{"compound": "Co1 O6 Pt3", "space_group": "Cmmm, orthorhombic", "system": "for T = 600 K", "method": "r2SCAN+U", "frequency below which heat is carried (50%) [cm-1]": 75, "frequency below which heat is carried (90%) [cm-1]": 206}
{"compound": "Cr1 Cu1 Hf1 S4", "space_group": "Imma, orthorhombic", "system": "for T = 300 K", "method": "DFT-r2SCAN", "frequency below which heat is carried (50%) [cm-1]": 38, "frequency below which heat is carried (90%) [cm-1]": 121}
{"compound": "orthorhombic antiperovskite Ca3AsN", "system": "for T = 300 K", "method": "DFT-r2SCAN", "frequency below which heat is carried (50%) [cm-1]": 108, "frequency below which heat is carried (90%) [cm-1]": 389}
{"compound": "Cr1 O6 Sc1 Te1", "space_group": "P-31c, trigonal", "system": "for T = 600 K", "method": "r2SCAN+U", "frequency below which heat is carried (50%) [cm-1]": 83, "frequency below which heat is carried (90%) [cm-1]": 238}
{"compound": "SrMgGe", "space_group": "P4/nmm", "system": "at 300 K", "method": "DFT-r2SCAN", "frequency below which heat is carried (50%) [cm-1]": 74, "frequency below which heat is carried (90%) [cm-1]": 130}
{"compound": "orthorhombic silver gallium sulfide", "system": "for T = 300 K", "method": "DFT-r2SCAN", "frequency below which heat is carried (50%) [cm-1]": 26, "frequency below which heat is carried (90%) [cm-1]": 121}
{"compound": "BiCuO3", "space_group": "P21/c", "system": "at 600 K", "method": "DFT-r2SCAN", "frequency below which heat is carried (50%) [cm-1]": 38, "frequency below which heat is carried (90%) [cm-1]": 195}
{"compound": "Mg1 P1", "space_group": "P4_2/mnm, tetragonal", "system": "for T = 300 K", "method": "DFT-r2SCAN", "frequency below which heat is carried (50%) [cm-1]": 75, "frequency below which heat is carried (90%) [cm-1]": 187}
{"compound": "beryllium diphosphide", "space_group": "C2/c, monoclinic", "system": "for T = 300 K", "method": "DFT-r2SCAN", "frequency below which heat is carried (50%) [cm-1]": 106, "frequency below which heat is carried (90%) [cm-1]": 203}
{"compound": "As2 Ca1 Sr1 Zn1", "space_group": "Cmc2_1, orthorhombic", "system": "for T = 600 K", "method": "r2SCAN+rVV10", "frequency below which heat is carried (50%) [cm-1]": 49, "frequency below which heat is carried (90%) [cm-1]": 136}
{"compound": "Ge1 Pt1 S3", "space_group": "C2/m, monoclinic", "system": "for T = 300 K", "method": "r2SCAN+rVV10", "frequency below which heat is carried (50%) [cm-1]": 65, "frequency below which heat is carried (90%) [cm-1]": 138}
{"compound": "O4 Sn1 Ti1", "space_group": "I-4m2, tetragonal", "system": "for T = 300 K", "method": "DFT-r2SCAN", "frequency below which heat is carried (50%) [cm-1]": 88, "frequency below which heat is carried (90%) [cm-1]": 252}
{"compound": "Ti2Rh", "space_group": "I4/mmm", "system": "at 300 K", "method": "DFT-r2SCAN", "frequency below which heat is carried (50%) [cm-1]": 123, "frequency below which heat is carried (90%) [cm-1]": 235}
{"compound": "B6 Ba7 Nb1 O18", "space_group": "R-3, rhombohedral", "system": "for T = 300 K", "method": "DFT-r2SCAN", "frequency below which heat is carried (50%) [cm-1]": 37, "frequency below which heat is carried (90%) [cm-1]": 156}
{"compound": "Mn1 O4 Ti1", "space_group": "P2_1/c, monoclinic", "system": "for T = 600 K", "method": "r2SCAN+U", "frequency below which heat is carried (50%) [cm-1]": 117, "frequency below which heat is carried (90%) [cm-1]": 307}
{"compound": "calcium selenate", "space_group": "Cmce, orthorhombic", "system": "for T = 300 K", "method": "DFT-r2SCAN", "frequency below which heat is carried (50%) [cm-1]": 61, "frequency below which heat is carried (90%) [cm-1]": 172}
{"compound": "Ba4 S3 Te1", "space_group": "Cmmm, orthorhombic", "system": "for T = 600 K", "method": "r2SCAN+rVV10", "frequency below which heat is carried (50%) [cm-1]": 31, "frequency below which heat is carried (90%) [cm-1]": 84}
{"compound": "TiMnIrSn", "space_group": "F-43m", "system": "at 600 K", "method": "DFT-r2SCAN", "frequency below which heat is carried (50%) [cm-1]": 40, "frequency below which heat is carried (90%) [cm-1]": 127}
{"compound": "Fe2 O5 Te1", "space_group": "P2_1/c, monoclinic", "system": "for T = 600 K", "method": "r2SCAN+U", "frequency below which heat is carried (50%) [cm-1]": 53, "frequency below which heat is carried (90%) [cm-1]": 187}
{"compound": "Bi1 Ir1 Te1", "space_group": "P2_13, cubic", "system": "for T = 600 K", "method": "DFT-r2SCAN", "frequency below which heat is carried (50%) [cm-1]": 51, "frequency below which heat is carried (90%) [cm-1]": 99}
{"compound": "Al1 Bi1 Ga2 Se6", "space_group": "C2/c, monoclinic", "system": "for T = 300 K", "method": "r2SCAN+rVV10", "frequency below which heat is carried (50%) [cm-1]": 24, "frequency below which heat is carried (90%) [cm-1]": 73}
{"compound": "pyrite-type SiN2", "system": "for T = 300 K", "method": "DFT-r2SCAN", "frequency below which heat is carried (50%) [cm-1]": 261, "frequency below which heat is carried (90%) [cm-1]": 545}
{"compound": "Cu1 Dy3 S7 Si1", "space_group": "P6_3, hexagonal", "system": "for T = 600 K", "method": "DFT-r2SCAN", "frequency below which heat is carried (50%) [cm-1]": 39, "frequency below which heat is carried (90%) [cm-1]": 99}
{"compound": "AgCdGaTe3", "space_group": "Cm", "system": "at 300 K", "method": "r2SCAN+rVV10", "frequency below which heat is carried (50%) [cm-1]": 22, "frequency below which heat is carried (90%) [cm-1]": 74}